DFT results

r²SCAN on HSE06 geometries predicts that Ge on Al's site next to Ge on Al's site in alpha-Al2O3 (space group R-3c) (charge -1, spin 1/2, about C1 symmetry, nucleus: O with 3 Al at 1.85 to 1.98 Å and 1 Ge at 2.14 Å, 2.14 Å from the atom with the most spin) (remark: this charge is never the stable one; in a test radical the isotropic part was over 25% off the all-electron value) has a ¹⁷O isotropic hyperfine coupling constant of -43.0 MHz and an A_dip(¹⁷O) (A∥ = A_iso + 2A_dip) of -8.08 MHz.
DD-PBE0 on HSE06 geometries gives Os on Hf's site in monoclinic HfO2 (space group P21/c) (charge -1, spin 1/2, about C1 symmetry, nucleus: O with 3 Hf at 2.07 to 2.12 Å, 2.69 Å from the atom with the most spin) a ¹⁷O isotropic hyperfine coupling constant of -33.5 MHz, an A_dip(¹⁷O) (A∥ = A_iso + 2A_dip) of -7.23 MHz, a ¹⁷O quadrupolar coupling constant CQ of 1.40 MHz and a spin-up minus spin-down electron count in the atom's Voronoi cell of 0.052 electrons.
PBEsol on HSE06 geometries predicts that a vacant oxygen site complexed with zirconium-site titanium in monoclinic ZrO₂ (charge +1, spin 1/2, on the O site with 3 Zr at a mean 2.09 Å, about C1 symmetry, nucleus: O with 2 Zr at 2.00 to 2.12 Å and 1 Ti at 2.11 Å, 2.11 Å from the atom with the most spin) has a ¹⁷O isotropic hyperfine coupling constant of 3.92 MHz, an A_dip(¹⁷O) (A∥ = A_iso + 2A_dip) of -2.17 MHz and a spin-up minus spin-down electron count in the atom's Voronoi cell of 0.025 electrons.